{"compound": "O vacancy near the interface of SiO2 on Si3N4 (model 2)", "system": "2.2 Å into the amorphous SiO2 from interface 1, at a site bonded to 2 Si", "method": "DFT-r2SCAN", "remark": "one site in one model; the same calculation in HSE06 missed its lab check", "thermodynamic charge-state transition energy (0/-1) measured from the valence band top of amorphous Si3N4 [eV]": 3.45}
{"compound": "OH-terminated α-Al2O3(0001) with 15.3 bridging OH nm⁻²", "system": "band of the bend of CH bonded to two C and Ru (the 4th highest in wavenumber of 5 such; 2 modes per cell) at the reacting site after the step O-H* + Ru(EtCp)2 → O-Ru(EtCp)* + EtCpH, 1.4 nm² cell", "method": "DFT-PBEsol", "remark": "not checked against measurements; the product may have lower forms", "infrared intensity I⊥ (per cell, field perpendicular to the surface plane) [km/mol]": 4.6}